Calculated properties

| Formula | Space group | System | Functional | Remark | Result |
|---|---|---|---|---|---|
| the gas-phase dissociation SnCpCl3⁻ → SnCl3 + Cp⁻ | - | - | ωB97M-V//ωB97X-D3(BJ) | not checked against measurements | dissociation energy (T = 0 K) 2.43 eV |
| beta-Si3N4 | - | B(Si)–C(N) center, charge +1, C1 symmetry, atom: the defect's C, with 1 N and 2 Si as neighbours | r2SCAN | - | Einstein wavenumber ν̃_E in the stiffest direction with the remaining atoms held fixed 845 cm⁻¹; single-atom vibrational frequency along the axis of intermediate stiffness with all other atoms frozen 702 cm⁻¹; Einstein-oscillator wavenumber ν̃_E for one atom vibrating along its axis of smallest force constant in an otherwise rigid lattice 507 cm⁻¹ |
| gas-phase dissociative ionization e⁻ + GeMe3(SiMe3) → GeMe2(SiMe3)⁺ + CH3 + 2 e⁻ | - | - | ωB97M-V//ωB97X-D3(BJ) | not checked against measurements | thermochemical threshold E_th(0 K) 9.25 eV |
| gaseous SiH2(AsH3) | - | name: (arsine)dihydridosilicon | binary-encounter-Bethe (BEB) theory on Hartree-Fock orbitals with an ωB97M-V threshold | not checked against measurements | total electron-impact ionization cross section at the peak 10.1 Å²; electron kinetic energy at the ionisation cross-section peak (E_peak) 54 eV |
| diamond cubic Si | No. 227 | Sn(Si)–Si(i) center, net spin 1 μB at charge +1 and 0 μB at charge 0, in a metastable form at charge +1 | r2SCAN + one-dimensional multiphonon theory with HSE06 coupling | one charge is never the lowest (negative U); it has rearranged away from the named sites; the pair isn't bound at some charges; one vibration describes it poorly; such values missed their lab check badly, and real capture can be far faster | direct nonradiative multiphonon hole capture cross section at T = 300 K, initial charge state 0 4.7e-14 cm² |
| Mn-doped Σ19 (116)[1-10] symmetric tilt grain boundary of bcc Mo | - | substituting for Mo, 1.63 solute atoms per nm² | r2SCAN | - | min. Mn-Mo interatomic distance, d_min 2.46 Å; Bader charge on the manganese solute -0.22 e; GB expansion along the plane normal, referenced to the clean GB -0.12 Å |
| amorphous HfO2 with 6.7 OH/nm² | - | reaction O-H* + Hf(MeCp)2Me2 → O-Hf(MeCp)2Me* + CH4 (Hf(MeCp)2Me2 = dimethylbis(methylcyclopentadienyl)hafnium) at a full inhibitor layer of (dimethylamino)trimethylsilane (bound by SiMe3(NMe2) + H* → SiC3H9* + C2H7N; 2.5 per nm²), 1.19 nm² cell, gas at 10 Pa | transition-state theory on ωB97M-V//r2SCAN+rVV10 | not checked against measurements; a surface atom is drawn up, over an unknown barrier; an unconfirmed saddle; one patch of a glass that a learned potential made; with estimated vibrations | log10 of the net turnover frequency in s⁻¹ at 150 °C, neglecting competing reactions -23.5; log10 of the net turnover frequency in s⁻¹ at 250 °C, neglecting competing reactions -19.6; log10 of the net turnover frequency in s⁻¹ at 350 °C, neglecting competing reactions -17.0 |
| amorphous Al2O3 with 7.2 OH/nm² | - | reaction MoCl5 → MoCl4* + Cl* at a full inhibitor layer of butylphosphonic acid (bound by BuPO3H2 + OH* → PC4H10O3* + H2O; 5.4 per nm²), less one molecule per cell,, 1.11 nm² cell | HSE06-D3(BJ)//r2SCAN+rVV10 | not checked against measurements; an unconfirmed saddle; one patch of a glass that a learned potential made; the reference layer relaxed to a lower form; the slab has a lower form | transition-state energy relative to the separated reactants 0.62 eV; activation energy from the adsorbed state 2.19 eV; transition-state destabilization by the inhibitor (positive if raised), inhibited minus uninhibited surface at their respective best sites 2.58 eV |
| process SiF2I2(g) + e⁻ → SiF2I(g) + I⁺(g) + 2e⁻ | - | - | PBE0-D3(BJ)//ωB97X-D3(BJ) | not checked against measurements | thermochemical threshold E_th(0 K) 13.50 eV |
| gaseous AsCl2 | - | name: arsenic dichloride | ωB97M-V without VV10//ωB97X-D3(BJ) | - | electric dipole moment 1.67 D |
| the reaction CH3C(C)CH* + O* → CH2C(C)CH* + OH* on Ru(10-15) | - | - | rev-vdW-DF2 | - | breaking C-H bond distance at the TS 1.48 Å; length of the forming H-O bond in the transition state 1.18 Å; magnitude of the imaginary vibrational wavenumber at the saddle point, slab kept rigid 1288 cm⁻¹; total net Bader charge of the adsorbed species in the TS geometry -1.41 e; E_ZPE(TS) − E_ZPE(IS) -0.14 eV |
| P2O5-SiO2 glass with an atomic ratio Si:P of 8:1 (model composition Si32P4O74) | - | reaction P-O + H2O → P-OH + H-O of one molecule with one P-O bond, at one 1.56 Å bond picked for a low transition state, with the attacked P bonded to 4 O, and the leaving O to 1 P and 1 Si at an angle of 153° to the bond | rev-vdW-DF2 on r2SCAN+rVV10 geometries | not checked against measurements; the glass is a bond-switching model | pre-reactive complex energy relative to the separated reactants (free molecule and empty glass) -0.38 eV |
| gaseous SbHBr⁺ | - | singlet, cation of: bromohydridoantimony | ωB97X-D3(BJ) | - | charge on the Sb atom from Hirshfeld population analysis (HPA) 0.85 e; charge on the H atom from Hirshfeld population analysis (HPA) 0.01 e; charge on the Br atom from Hirshfeld population analysis (HPA) 0.14 e |
| adsorbate-free Ir(111) | - | Cl atom (bonded to 3 Ir of the surface) of reacted SiMeCl3 (split into CH3Cl2Si (on Ir) and Cl (on Ir)), coverage 0.98 per nm² | PBEsol ΔSCF on r2SCAN+rVV10 geometries | not checked against measurements; other products may be lower | core-level Cl 2p3/2 binding-energy shift (relative to Cl bonded to Si in gaseous SiMeCl3, after adding the adsorbate-free surface's work function) -1.74 eV |
| formation of SiOC(CH3)(CHC(CH3)(O))* and Cl* from SiClOC(CH3)(CHC(CH3)(O))* on the PtSi(011) surface terminated by Si atoms (axes chosen so that b < a < c) | - | - | rev-vdW-DF2 | - | breaking Si-Cl bond distance at the TS 2.74 Å; magnitude of the imaginary vibrational wavenumber at the saddle point, slab kept rigid 78 cm⁻¹; total net Bader charge of the adsorbed species in the TS geometry -1.03 e; E_ZPE(TS) − E_ZPE(IS) -0.02 eV |
| aqueous conversion of [MoCl3(OH)2(H2O)]⁻ (octahedral, triplet) to [MoOCl3(H2O)]⁻ (square pyramidal, singlet) | - | balanced by liquid water | PBE0-D3(BJ)/SMD//B3LYP-D4 with no outer waters | not checked against measurements | ΔG°(25 °C) 22.5 kJ mol⁻¹ |
| a-In2O3 | - | In atom (bonded to 5 O; 2.95 Å from the defect) at an O vacancy (charge +2; the missing O was bonded to 4 In; nearest metals In at 2.2 Å, In at 2.5 Å, In at 2.9 Å, In at 3.0 Å and In at 3.6 Å) | HSE06 on r2SCAN geometries | such values missed their lab check, which had only other elements; a learned potential made the glass | indium-115 quadrupolar coupling C_Q 307 MHz |
| HfZrO4 | Pc | La on Zr's site, polar orthorhombic phase, Hf and Zr in alternate (001) planes, charge 0, spin 1/2, about C1 symmetry, nucleus: Zr with 7 O at 2.02 to 2.28 Å, 2.12 Å from the atom with the most spin | PBEsol on HSE06 geometries | a lower, rearranged state exists; the isotropic part is numerically unsure by about 3 MHz; the isotropic part lacks core polarization | isotropic ⁹¹Zr HFCC 11.0 MHz |
| Ir self-diffusion along the coincidence interface of Ir(111) with Ti(0001) | - | matched at 16:13 surface cells, rotated by 13.9°, Ti strained by 2.7% and 2.7% | r2SCAN | this method missed its lab check; an idealized interface; metastable, as the host can rebuild around the defect; the interface's composition is only metastable; a lower structure of the clean boundary exists | iridium vacancy formation energy 1.10 eV; E^f_SIA (Ir) -0.19 eV |
| GaSb | No. 216 | coherent twin interface on the (111) plane, a rotation twin, under 2% tensile biaxial strain in the plane, repeated every 35 Å | HSE06 on r2SCAN geometries | not checked against measurements; a shift away from the gap comes only from the repetition | theoretical bandgap narrowing -0.005 eV; valence band maximum relative to that of the perfect crystal 0.001 eV; conduction band offset relative to the perfect crystal (positive upward) 0.006 eV |
| solution equilibrium C2HF3O2 ⇄ C2F3O2⁻ + H⁺ (solvent: water) | - | ligand, in any protonation state: trifluoroacetate | ωB97M-V/C-PCM//B3LYP-D4 with no outer waters and a literature proton hydration energy | the same calculation in ωB97M-V/SMD missed its lab check | acid dissociation exponent at 25 °C -1.7 |
| amorphous SiO2 with 4.1 OH per nm² | - | band of the antisymmetric Si-C stretch of CH3 bonded to Si (mixed with the skeletal bend at Si bonded to two C, Cl and O; rock of CH3 bonded to Si; one mode per cell) at the reacting site after the step O-H* + SiMe3Cl → O-SiMe2Cl* + CH4, 1.5 nm² cell | r2SCAN+rVV10 | not checked against measurements; one small patch, and a learned potential made the glass; the product may have lower forms | surface-normal component of the infrared intensity per cell 2.6 km/mol |
| amorphous In-Ga-Zn oxide (In:Ga:Zn = 1:3:6) | - | O atom (bonded to 1 Ga and 2 Zn; to 1 Ga and 3 Zn without the defect; 2.38 Å from the defect) at an O vacancy (charge 0; the missing O was bonded to 2 Ga and 2 Zn; nearest metals Ga at 1.4 Å, Ga at 1.6 Å, Zn at 2.1 Å, Zn at 2.5 Å and Zn at 3.3 Å) | r2SCAN | not checked against measurements; a learned potential made the glass; with the core hole its sign may differ | initial-state oxygen 1s core-electron binding energy minus its mean value in the film without defects -0.50 eV; initial-state ΔBE(O 1s) vs. the same atom without the defect -0.01 eV |
| process InH3(NH3)(g) + e⁻ → InH2(NH3)(g) + H⁺(g) + 2e⁻ | - | - | B2GP-PLYP-D3(BJ)//ωB97X-D3(BJ) | not checked against measurements | thermochemical threshold E_th(0 K) 16.67 eV |
| Si substituting for Mo at the asymmetric 60° grain boundary (-9 3 4)/(-5 -1 20) in C11b MoSi2 | - | lowest arrangement found, 1.66 antisite atoms per nm² | RPBE | not checked against measurements | average ΔE_seg per antisite with respect to substitution in bulk MoSi2 (negative values favor segregation) -4.37 eV |
| nickel cluster (n = 3) on a graphene support | - | lowest form found, unreacted with the surface | rev-vdW-DF2 | the same calculation in r2SCAN+rVV10 missed its lab check; the program warned about an electronic state | cluster binding energy per atom with respect to atoms in vacuum (> 0 if bound) 2.44 eV |
| zinc-blende Si0.5Ge0.5 | - | H(i)–O(i) center, an ordered alloy, charge +1, C1 symmetry, local vibrational mode: the 2nd highest of 5 found about its light atoms, a bend or wag of H across its bond to O | r2SCAN | further local modes may be missing | kinetic energy distribution (KED) fraction for the H atom in the defect 0.94; kinetic energy distribution (KED) fraction for the O atom in the defect 0.06; displacement angle θ relative to ⟨111⟩ (defect H) 4 deg |
| AlClI3 on Al-terminated θ-CuAl2(001) | - | - | rev-vdW-DF2 | this method missed its lab check; an adsorbate has partly split; some starts fell apart, so it may be short-lived | formation energy referenced to solid Al and gas-phase HCl, HI and H2 -6.33 eV |
| reaction Ta((CH3)3CNH)(NH)* → Ta((CH3)3CNH2)N* on N-terminated ε-TaN(10-11) | - | - | optB88-vdW//rev-vdW-DF2 | the same calculation in rev-vdW-DF2 missed its lab check | energy barrier for the surface reaction from the adsorbed initial state 1.86 eV |
| amorphous In-Ga-Zn oxide (In:Ga:Zn = 1:4:1) | - | Ga atom (with a share of the trapped electrons; neighbours O at 1.87, 1.89 and 2.08 Å; nearest metal Ga at 2.52 Å; 1.71 Å from the defect) at an O vacancy (charge 0; the missing O was bonded to 3 Ga; nearest metals Ga at 1.6 Å, Ga at 1.7 Å, Ga at 2.4 Å, Ga at 2.8 Å and Ga at 3.2 Å) | r2SCAN | not checked against measurements; a learned potential made the glass; with the core hole its sign may differ | initial-state gallium 1s core-electron binding energy minus its mean value in the film without defects 0.28 eV; initial-state ΔBE(Ga 1s) vs. the same atom without the defect 0.04 eV |
| reduced-density amorphous InGaZnO4 (ρ = 4.75 g cm⁻³) | - | O atom (bonded to 3 In at 2.05 to 2.12 Å), defect-free, quenched sample 8 | HSE06 on r2SCAN geometries | such values missed their lab check; a learned potential made the glass | electric quadrupole coupling constant C_Q of the O-17 nucleus 4.84 MHz |
| gas-phase reaction Be(OMe)2 → BeH(OMe) + HCHO | - | - | transition-state theory on ωB97M-V//PBE0-D3(BJ) | not checked against measurements | common logarithm of the unimolecular rate coefficient in the high-pressure limit (s⁻¹), 200 °C -12.4; common logarithm of the unimolecular rate coefficient in the high-pressure limit (s⁻¹), 300 °C -8.0; common logarithm of the unimolecular rate coefficient in the high-pressure limit (s⁻¹), 400 °C -4.9 |